compound, space group, case, theory, remark, electron affinity (EA) [eV]
Cd3MgS2Se2, R3m, "(11-20) slab, 6.3 Å slab", DFT-PBEsol, -, 3.95
dittmarite-type H2KNiO5P, -, "(100) slab, 11.0 Å slab", DFT-PBEsol, -, 4.02
AlGa2InO6, C2/c, "(001) slab, 10.4 Å slab", DFT (LDA), -, 5.49
AuRbSe, Cmcm, "(100) slab, 13.5 Å slab", DFT (LDA), -, 3.09
Al3As2P, Cmc2_1, "(010) slab, 10.3 Å slab", TASK, -, 3.19
TlSe-type STl, -, "(101) slab, 10.2 Å slab", DFT-PBEsol, -, 3.82
AtFPb, -, "point defect Sb_Pb in a sheet, 1 out of 8", DFT-PBEsol, doubtful, 4.36
HgSe2Te, C2/m, "ultrathin sheet, 1 ML", HSEsol, -, 3.72